gas-phase oxidative addition of H2O to Ir(CH2CHCH2)(CO)2 to form IrH(CH2CHCH2)(OH)(CO)2 | ωB97X-D3(BJ) | Hirshfeld charge on the Ir in the first reactant: 0.00 e | O-H distance (reacting bond in the second reactant): 0.96 Å | O-H Mayer bond order (reacting bond in the second reactant): 1.00 | Hirshfeld charge on the O in the second reactant: -0.33 e